DFT results

compound & space group & case & theory & remark & result & expt. \\
\hline
zircon-type ZrSiO4 & - & (110) surface, t_film = 7.0 Å & HSE06@PBE & - & computed smallest direct gap 6.192 eV & - \\
Ti2NbVO8 & P1 & - & DFT-PBE & - & density of states within about 0.4 eV of the Fermi level 0.382 states/eV per atom; spin polarisation near the Fermi level 75.29 %; largest spin moment on one atom 1.470 μB & - \\
rhombohedral chromium silicon telluride (CrSiTe3) & R-3, no. 148 & - & r²SCAN+rVV10 & - & formation energy -0.33 eV/atom & - \\
r-boron nitride & R3m, no. 160 & atomically thin sheet, 2-layer slab & DFT (LDA) & doubtful & electron affinity 1.67 eV & BN (cubic, F-43m): electron affinity -0.3 eV \\
monoclinic SnGe2O6 & C2, no. 5 & - & DFT (LDA) & doubtful & hole mass (harmonic mean over directions) 4.678 m_e & - \\
monoclinic Al3Ga3AsP5 & Cm, no. 8 & - & DFT-PBEsol & - & volume 20.7 Å³/atom & - \\
In3AsSb2 & I-4m2 & (100) surface, 6.8 Å film & DFT-PBEsol & doubtful: the gap is so narrow that the bands may be crossed or inverted & computed band gap 0.12 eV & - \\
hexagonal MoNbS4 & P-6m2, no. 187 & neutral V_Nb, 24-atom supercell, elemental reference states & DFT-PBE & doubtful: it includes the strain energy of another functional's geometry & formation energy 5.30 eV & - \\
B2 ScRh & Pm-3m & - & B3LYP & - & computed gap between filled and empty levels 0.000 eV & - \\
hexagonal zirconium monosulfide (ZrS) & P63/mmc, no. 194 & (10-10) surface, t_film = 11.6 Å & DFT-r2SCAN & - & surface energy 1.18 J/m2 & - \\
La2CuSi & P4/mmm & (110) surface, 10.3 Å film & DFT-PBE & - & surface energy 0.70 J/m2 & - \\
HfZrNb2O8 & Pm & - & DFT-PBEsol & - & density of states within about 0.4 eV of the Fermi level 0.419 states/eV per atom & - \\
monoclinic PtSnZr2S8 & C2/m, no. 12 & - & PBE+D3(BJ) & - & energy of mixing from ZrPtS4 and ZrSnS4 in the P2/m structure 3.731 meV/atom & - \\
trigonal Ni9Fe2Mn & P-3m1, no. 164 & (0001) surface, t_film = 12.1 Å & DFT-PBEsol & - & surface energy 2.44 J/m2 & - \\
tetragonal Al2Ga2InAs5 & I-4m2, no. 119 & (100) surface, t_film = 6.1 Å & revPBE+D3(BJ) & doubtful: the gap is so narrow that the bands may be crossed or inverted & computed band gap 0.11 eV & - \\
orthorhombic KCNS & - & O_N, site fraction 1/8 & MACE-MPA-0 (machine-learned potential) & - & substitution energy -2.04 eV & - \\